Calculated properties

gaseous SnCl(NH2) (name: amidochlorotin) was studied in r²SCAN-D4//ωB97X-D3(BJ) (remark: not checked against measurements), where its vertical ionization energy equals 9.46 eV, its IP_ad equals 8.94 eV, its VEA equals 0.52 eV, its EA_ad equals 0.91 eV and its anion vertical electron detachment energy (VEDE) equals 1.49 eV.

gaseous CaBr (name: calcium monobromide) was studied in B2GP-PLYP-D3(BJ)//ωB97X-D3(BJ) (remark: not checked against measurements), where its vertical ionization energy equals 6.07 eV, its IP_ad equals 6.05 eV, its VEA equals 1.14 eV, its EA_ad equals 1.22 eV and its anion vertical electron detachment energy (VEDE) equals 1.22 eV.

Within B2GP-PLYP-D3(BJ)//ωB97X-D3(BJ), gaseous CH2FCF3 (name: 1,1,1,2-tetrafluoroethane) is found to have a vertical ionization energy of 13.50 eV and an IP_ad of 12.01 eV.

Within CCSD(T)//ωB97X-D3(BJ), gaseous AsCl2(NHMe) (name: dichloro(methylamino)arsine) (remark: not checked against measurements) is found to have a vertical ionization energy of 9.88 eV, an EA_ad of 1.37 eV and an anion vertical electron detachment energy (VEDE) of 2.92 eV.

gaseous InMe(dmae) (name: (2-dimethylaminoethoxo)(methyl)indium) was studied in B2GP-PLYP-D3(BJ)//ωB97X-D3(BJ) (remark: not checked against measurements), where its vertical ionization energy equals 6.47 eV, its IP_ad equals 5.41 eV, its VEA equals 0.72 eV, its EA_ad equals 1.29 eV and its anion vertical electron detachment energy (VEDE) equals 1.73 eV.

gaseous In(SiH3)3 (name: tris(silyl)indium) was studied in B2GP-PLYP-D3(BJ)//ωB97X-D3(BJ) (remark: not checked against measurements), where its vertical ionization energy equals 8.69 eV, its IP_ad equals 7.88 eV, its VEA equals 1.09 eV, its EA_ad equals 1.37 eV and its anion vertical electron detachment energy (VEDE) equals 1.96 eV.

Within B2GP-PLYP-D3(BJ)//ωB97X-D3(BJ), gaseous SnH2Me2 (name: dihydridodimethyltin) (remark: not checked against measurements) is found to have a vertical ionization energy of 10.08 eV and an IP_ad of 9.10 eV.

Within B2GP-PLYP-D3(BJ)//ωB97X-D3(BJ), gaseous BCl2(NEt2) (name: dichloro(diethylamino)borane) is found to have a vertical ionization energy of 9.32 eV.

Within ωB97M-V//ωB97X-D3(BJ), gaseous ZrCpBr (name: bromo(cyclopentadienyl)zirconium) (remark: not checked against measurements) is found to have a vertical ionization energy of 6.26 eV, an IP_ad of 6.24 eV and a VEA of 0.65 eV.

Within r²SCAN-D4//ωB97X-D3(BJ), gaseous CF3CH2CF3 (name: 1,1,1,3,3,3-hexafluoropropane) (remark: this method's mean absolute error is over its lab check's limit) is found to have a vertical ionization energy of 12.89 eV.

Within ωB97M-V//ωB97X-D3(BJ), gaseous GeCl3I (name: trichloroiodogermane) is found to have a vertical ionization energy of 10.25 eV.

gaseous PCl2(SMe) (name: dichloro(methanethiolato)phosphine) was studied in ωB97M-V//ωB97X-D3(BJ) (remark: not checked against measurements), where its vertical ionization energy equals 9.68 eV, its IP_ad equals 8.98 eV, its EA_ad equals 1.10 eV and its anion vertical electron detachment energy (VEDE) equals 3.03 eV.

gaseous SnF2(NH2)2 (name: diamidodifluorotin) was studied in ωB97M-V//ωB97X-D3(BJ) (remark: not checked against measurements), where its vertical ionization energy equals 10.81 eV, its IP_ad equals 9.69 eV, its VEA equals 0.00 eV, its EA_ad equals 1.16 eV and its anion vertical electron detachment energy (VEDE) equals 2.70 eV.

gaseous SiPhF3 (name: trifluoro(phenyl)silane) was studied in PBE0-D3(BJ)//ωB97X-D3(BJ) (remark: not checked against measurements), where its vertical ionization energy equals 9.73 eV and its IP_ad equals 9.42 eV.

gaseous Si(NMe2)2(NEtMe) (name: bis(dimethylamido)(ethylmethylamido)silicon) was studied in B2GP-PLYP-D3(BJ)//ωB97X-D3(BJ) (remark: not checked against measurements), where its vertical ionization energy equals 6.05 eV, its IP_ad equals 4.76 eV, its VEA equals 0.01 eV, its EA_ad equals 0.96 eV and its anion vertical electron detachment energy (VEDE) equals 1.72 eV.

gaseous C6F14 (name: perfluorohexane) was studied in r²SCAN-D4//ωB97X-D3(BJ) (remark: this method's mean absolute error is over its lab check's limit), where its vertical ionization energy equals 11.26 eV.

gaseous RuCp(SiH3)(CO)2 (name: dicarbonyl(cyclopentadienyl)(silyl)ruthenium) was studied in PBE0-D3(BJ)//ωB97X-D3(BJ) (remark: not checked against measurements), where its vertical ionization energy equals 8.33 eV, its IP_ad equals 7.83 eV, its EA_ad equals 0.42 eV and its anion vertical electron detachment energy (VEDE) equals 1.45 eV.

Within r²SCAN-D4//ωB97X-D3(BJ), gaseous Si(iPr)3 (name: triisopropylsilicon) (remark: not checked against measurements) is found to have a vertical ionization energy of 6.92 eV, an IP_ad of 5.95 eV, a VEA of 0.35 eV and an anion vertical electron detachment energy (VEDE) of 1.39 eV.

gaseous SnCl3(OCH2CF3) (name: trichloro(2,2,2-trifluoroethoxo)tin) was studied in B2GP-PLYP-D3(BJ)//ωB97X-D3(BJ) (remark: not checked against measurements), where its vertical ionization energy equals 11.51 eV, its IP_ad equals 10.60 eV, its VEA equals 1.17 eV, its EA_ad equals 2.54 eV and its anion vertical electron detachment energy (VEDE) equals 3.91 eV.

gaseous Ni(MeCp)(OH) (name: hydroxo(methylcyclopentadienyl)nickel) was studied in PBE0-D3(BJ)//ωB97X-D3(BJ) (remark: not checked against measurements), where its vertical ionization energy equals 8.02 eV and its IP_ad equals 7.74 eV.

Within ωB97M-V//ωB97X-D3(BJ), gaseous BFCl2 (name: dichlorofluoroborane) is found to have a vertical ionization energy of 12.12 eV and an IP_ad of 11.72 eV.

gaseous PH(NH2) (name: amidohydridophosphorus) was studied in ωB97M-V//ωB97X-D3(BJ) (remark: not checked against measurements; a structure keeps a stray imaginary mode), where its vertical ionization energy equals 7.38 eV, its IP_ad equals 7.29 eV and its EA_ad equals 0.55 eV.

gaseous IrCl3 (name: iridium trichloride) was studied in PBE0-D3(BJ)//ωB97X-D3(BJ) (remark: not checked against measurements), where its vertical ionization energy equals 9.67 eV and its VEA equals 3.09 eV.

Within CCSD(T)//ωB97X-D3(BJ), gaseous Ga(OEt)2 (name: diethoxogallium) (remark: not checked against measurements) is found to have a vertical ionization energy of 8.05 eV, an IP_ad of 6.97 eV, a VEA of 1.66 eV, an EA_ad of 2.31 eV and an anion vertical electron detachment energy (VEDE) of 2.80 eV.